First-principles data

Within r2SCAN+rVV10, against HSE06's band edges, the Li_Mg defect in hexagonal magnesium selenide MgSe (space group P63/mmc, no. 194) is found to have a depth of the impurity acceptor level above the top of the valence band of 0.38 eV and an ionisation energy of the defect's deepest level with respect to the closer band edge of 0.38 eV.
The Va_Te⁰ defect in tetragonal lithium bismuth telluride Li7BiTe2 (space group I4/mmm, no. 139) (Te-rich chemical potentials) was studied in r2SCAN+rVV10, where its defect formation enthalpy ΔH_f equals 4.27 eV.
Within HSE06, monoclinic LiZr2Sn3TaO13 (space group P21, no. 4) is found to have a theoretical smallest direct gap of 5.34 eV, a theoretical band gap including spin-orbit coupling of 5.34 eV, a mass per unit volume of 6.58 g/cm^3 and a decomposition energy ΔE_d (compound minus competing phases) of 65 meV per atom.
tetragonal Mg-Pd-Ga compound MgPd2Ga (space group I4/mmm, no. 139) was studied in r2SCAN, where its K_0 equals 134 GPa.
Within HSE06, hexagonal calcium magnesium arsenide Ca3Mg2As3 (space group P63/mcm, no. 193) is found to have a theoretical bandgap energy of 0.00 eV.
Within r2SCAN, tetragonal zirconium titanium nitride Zr2TiN3 (space group I4/mmm, no. 139) is found to have a shear modulus G of 161 GPa and a modulus of elasticity in tension of 401 GPa.
Within r2SCAN, rhombohedral Sc7PtSb3Te3 (space group R3, no. 146) is found to have a formation energy of -1.20 eV per atom.
Within r2SCAN+rVV10, monoclinic hafnium niobium selenide HfNb3Se2 (space group C2/m, no. 12) is found to have a mass per unit volume of 8.52 g/cm^3, a decomposition energy ΔE_d (compound minus competing phases) of 13 meV per atom, an E_coh of 6.16 eV per atom and a total DOS at the Fermi energy of 0.34 per eV per atom.
orthorhombic cesium titanium oxide CsTi3O6 (space group Immm, no. 71) was studied in r2SCAN, where its formation energy equals -3.12 eV per atom.
The (100) surface of CuHgPS4 (space group Pna21) was studied in r2SCAN, where its γ_surf equals 0.07 J m-2.
The (01-12) face of trigonal magnesium mercury bromide Mg9Hg8Br18 (space group P-3m1, no. 164) was studied in r2SCAN (remark: perhaps lowered by a distortion), where its γ_surf equals 0.08 J m-2.
Within r2SCAN, Ir2Pt2Ga3Ge4 (space group R-3m) is found to have a cell volume per atom of 16.9 Å3/atom.
Within r2SCAN, the (211) face of cubic Ba2TiGeO6 (space group Fm-3m, no. 225) is found to have a γ_surf of 0.75 J m-2.
tetragonal Pt-Zn-Ga compound Pt2ZnGa (space group I4/mmm, no. 139) was studied in r2SCAN, where its mass per unit volume equals 15.14 g/cm^3, its decomposition energy ΔE_d (compound minus competing phases) equals 57 meV per atom, its E_coh equals 4.53 eV per atom and its total DOS at the Fermi energy equals 0.21 per eV per atom.
Within r2SCAN+D4, BiSe (space group R-3m) is found to have a shear modulus G of 12 GPa and a modulus of elasticity in tension of 31 GPa.
Within r2SCAN, tetragonal cobalt nickel silicide Co2NiSi (space group I-4m2, no. 119) is found to have a highest magnetic moment on any atom of 1.54 μ_B, a magnetization of 0.75 T and an absolute value of the spin polarization at E_F of 35 %.
Within r2SCAN+D4, trigonal lutetium yttrium carbide Lu2YC (space group P-3m1, no. 164) is found to have a formation energy of -0.35 eV per atom.
orthorhombic Nd-Ni-In compound Nd4Ni4In (space group Immm, no. 71) was studied in r2SCAN (remark: 4f levels left out), where its theoretical bandgap energy equals 0.00 eV.
Within G0W0 with spin-orbit coupling, rhombohedral scandium indium oxide ScIn3O6 (space group R3, no. 146) is found to have a theoretical bandgap energy of 4.03 eV.
Within r2SCAN+rVV10, tetragonal CuIn2AsTe2 (space group I-4m2, no. 119) is found to have a K_0 of 55 GPa.
Within PBEsol, the (0001) face of hexagonal praseodymium samarium germanide Pr3Sm2Ge3 (space group P63/mcm, no. 193) is found to have an E_vac − E_F of 2.53 eV.
tetragonal tantalum niobium oxide TaNb2O3 (space group P4/mmm, no. 123) was studied in r2SCAN, where its cell volume per atom equals 12.5 Å3/atom.
Within r2SCAN, the (201) face of monoclinic scandium cobalt rhodium germanide Sc2CoRhGe2 (space group P21/m, no. 11) is found to have an E_vac − E_F of 3.93 eV.
Within r2SCANh, CdGa24PbAs26 (space group R3) is found to have a cell volume per atom of 23.1 Å3/atom.
Within HSE06, LiGaGeSe4 (space group I-4) is found to have a theoretical bandgap energy of 2.81 eV.
Within r2SCAN+rVV10, the (22-1) face of monoclinic NaSbSe2 (space group C2/c, no. 15) is found to have a γ_surf of 0.37 J m-2.
monoclinic rubidium cadmium oxide Rb2Cd2O3 (space group C2/m, no. 12) was studied in r2SCAN, where its formation energy equals -1.24 eV per atom.
The (20-1) surface of Sc2CoSi2 (space group C2/m) was studied in r2SCAN, where its γ_surf equals 1.33 J m-2.
The (100) face of tetragonal Zr-Zn-Ga compound ZrZnGa2 (space group P4/mmm, no. 123) was studied in r2SCAN, where its γ_surf equals 1.46 J m-2.
cubic nickel aluminum silicide Ni17Al12Si20 (space group I-43m, no. 217) was studied in r2SCAN, where its mass per unit volume equals 4.80 g/cm^3, its decomposition energy ΔE_d (compound minus competing phases) equals 11 meV per atom, its E_coh equals 4.90 eV per atom and its total DOS at the Fermi energy equals 0.27 per eV per atom.
The (111) face of cubic neodymium osmium germanide Nd3Os4Ge13 (space group Pm-3n, no. 223) was studied in r2SCAN, where its γ_surf equals 1.36 J m-2.
The (001) face of tetragonal Pd-Hg-In compound Pd5Hg2In4 (space group I4/mmm, no. 139) (slab: large) was studied in r2SCAN, where its ΔE_O* (r2SCAN) equals 1.85 eV, its E_ads of OOH (r2SCAN) equals 3.76 eV and its r2SCAN adsorption energy of O relative to that of OOH equals -1.91 eV.